Calculated properties

ZrSiO$_4$ (I4$_1$/amd), lanthanum–phosphorus complex ($\mathrm{La_{Zr}}$–$\mathrm{P_{Si}}$), defect charge of -2
functional: r2SCAN meta-GGA
remark: such values missed their lab check
O 1s binding energy shift from the defect-free crystal in the initial-state approximation, for one atom 3.1 Å from the defect centre (lower value of 2 site types at this distance): -0.79 eV
O 1s BE(defective) − BE(pristine), initial state only, single atom, higher-valued of 2 kinds of site at 3.1 Å from the defect centre: -0.62 eV
initial-state chemical shift of the oxygen 1s binding energy for one atom 3.2 Å from the centre of the defect, referenced to the perfect lattice: -0.88 eV
initial-state chemical shift of the oxygen 1s binding energy for one atom 3.7 Å from the centre of the defect, referenced to the perfect lattice: -0.88 eV
initial-state chemical shift of the oxygen 1s binding energy for one atom 3.9 Å from the centre of the defect, referenced to the perfect lattice: -0.67 eV
oxygen 1s initial-state chemical shift in binding energy, referenced to the perfect lattice and averaged over the 2 atoms in the lower-valued of 2 distinct sets lying 4.6 Å from the centre of the defect: -0.85 eV

cubic Y$_2$O$_3$, germanium–hafnium complex ($\mathrm{Ge_{Y}}$–$\mathrm{Hf_{Y}}$), charge state -2, on the Y site with 6 O neighbors at 2.28 Å and the Y site with 6 O neighbors at 2.25–2.33 Å
functional: r2SCAN meta-GGA
remark: such values missed their lab check
initial-state chemical shift of the oxygen 1s binding energy for one atom 3.9 Å from the centre of the defect, referenced to the perfect lattice: -1.30 eV
initial-state chemical shift of the oxygen 1s binding energy for one atom 4.0 Å from the centre of the defect, referenced to the perfect lattice: -0.22 eV
initial-state chemical shift of the oxygen 1s binding energy for one atom 4.7 Å from the centre of the defect, referenced to the perfect lattice: -0.63 eV